ordered InTe0.125S0.125Se0.75 [#160], -1% (0001) biaxial strain by PBE+D3(BJ) → length of lattice vector a 8.018 Å, lattice parameter c 25.32 Å, mass density 5.484 g/cm3, mean nearest-neighbour distance 2.638 Å, minimum distance from Te to its nearest neighbors 2.808 Å, maximum distance from Te to its first-shell neighbors 2.808 Å
CuCl2 (copper dichloride) [#14] by PBE+D3(BJ) → length of lattice vector a 3.736 Å, lattice constant b 5.601 Å, mass density 3.884 g/cm3, mean nearest-neighbour distance 2.302 Å, β (conventional cell) 119.6 degrees, shortest distance between copper and a neighbouring atom 2.302 Å [lab value: CuCl2 (phase not stated): density 3.4 g/cm³ (monoclinic)]